Calculated properties

## Ge [Fd-3m], cleavage fracture on (100) planes, split where the atomic layer spacing is 1.42 Å
DFT (r2SCAN) results
surface broken bond density Db: 12.4 per nm²
elastic stiffness C′_33 (x′_3 along the plane normal): 124 GPa

## Mo2C [Pbcn], cleavage on the (001) plane, ζ-Fe2N-type structure, axes a < c < b, a cut that shares one atomic plane's atoms between the two sides, with C outermost on both sides
DFT (r2SCAN) results
remark: this cut was chosen for its relaxed work, and a flat one may break fewer bonds
surface broken bond density Db: 21.0 per nm²

## HfC [Fm-3m], cleavage on the (111) plane, cut between atomic planes 1.34 Å apart, with Hf outermost on one side and C on the other
DFT (r2SCAN) results
surface broken bond density Db: 32.2 per nm²
elastic stiffness C′_33 (x′_3 along the plane normal): 502 GPa